{"formula": "B1 SrSe", "case": "(001) in-plane biaxial strain of +1%", "xc": "PET-MAD-S 1.6 (machine-learned potential)", "energy relative to the unstrained cell [meV/atom]": 2.099, "mean in-plane stress, positive in tension [GPa]": 1.063}
{"formula": "trigonal LaLuO3 (lanthanum lutetium oxide)", "sg": "P3m1", "case": "uniaxial strain ε = +0.8% along [0001]", "xc": "SevenNet-l3i5+D3(BJ) (machine-learned potential)", "energy relative to the unstrained cell [meV/atom]": 0.314, "uniaxial stress, positive in tension [GPa]": 0.877}
{"formula": "α-NaAlO2", "sg": "R-3m", "case": "-1% uniaxial strain along [1-100]", "xc": "PBE+D3", "energy relative to the unstrained cell [meV/atom]": 0.920, "uniaxial stress, positive in tension [GPa]": -3.134}
{"formula": "tetragonal CdZnTe2 (cadmium zinc telluride)", "sg": "P-4m2", "case": "(110) in-plane biaxial strain of +2.4%", "xc": "bond-order (force field)", "energy relative to the unstrained cell [meV/atom]": 7.238, "mean in-plane stress, positive in tension [GPa]": 1.523}
{"formula": "Si4GeSn3", "sg": "P2", "case": "+3% uniaxial strain along [010], other dimensions held", "xc": "PET-MAD-S 1.6 (machine-learned potential)", "energy relative to the unstrained cell [meV/atom]": 6.774, "uniaxial stress, positive in tension [GPa]": 2.783}
{"formula": "orthorhombic Ga2AlAs3 (gallium aluminum arsenide)", "sg": "Imm2", "case": "(001) in-plane biaxial strain of -0.8%", "xc": "DFT-PBEsol", "energy relative to the unstrained cell [meV/atom]": 1.042, "mean in-plane stress, positive in tension [GPa]": -0.913}
{"formula": "tetragonal Ag2Li4BiSb (silver lithium bismuth antimonide)", "sg": "P4/nmm", "case": "uniaxial strain ε = +1% along [100]", "xc": "PET-OMat-S (machine-learned potential)", "energy relative to the unstrained cell [meV/atom]": 0.279, "uniaxial stress, positive in tension [GPa]": 0.475}
{"formula": "GeSiN2O", "sg": "Cm", "case": "-3% uniaxial strain along [100]", "xc": "DFT-PBE", "energy relative to the unstrained cell [meV/atom]": 7.048, "uniaxial stress, positive in tension [GPa]": -5.421}
{"formula": "rhombohedral Li2ZrMoO6 (lithium zirconium molybdenum oxide)", "sg": "R3", "case": "+3% shear deformation between [11-20] and [0001]", "xc": "DFT-PBE", "energy relative to the unstrained cell [meV/atom]": 1.570, "shear stress [GPa]": 1.540}
{"formula": "trigonal WMoN2 (tungsten molybdenum nitride)", "sg": "P-3m1", "case": "ε = -4.5% along [1-100], all other strain components zero", "xc": "PET-OMat-S (machine-learned potential)", "energy relative to the unstrained cell [meV/atom]": 41.83, "uniaxial stress, positive in tension [GPa]": -30.95}
{"formula": "Fe5ZnO8", "sg": "F-43m", "case": "+0.5% uniaxial strain along [111]", "xc": "MACE-MPA-0 (machine-learned potential)", "remark": "not the ground state", "energy relative to the unstrained cell [meV/atom]": 0.177, "uniaxial stress, positive in tension [GPa]": 0.987}
{"formula": "trigonal Sn3Si (tin silicide)", "sg": "P3m1", "case": "-3% biaxial strain parallel to (0001), zero out-of-plane strain", "xc": "PBE+D3(BJ)", "energy relative to the unstrained cell [meV/atom]": 20.95, "mean in-plane stress, positive in tension [GPa]": -3.751}